Calculations on an O dangling bond (backed by two Hf) with F in place of the O near the interface of amorphous HfO2 on monolayer MoS2 (a-HfO2 side of interface 2, d = 1.4 Å) with r²SCAN+rVV10 (remark: one site in one model; shallow levels aren't counted) yield a stable charge state across the band gap of monolayer MoS2 of 0.00 e.